Simulation summary

[r2SCAN meta-GGA] ZrNiGe (P63mc), (11-20) surface, 6.1 Å film: E_vac − EF = 4.36 eV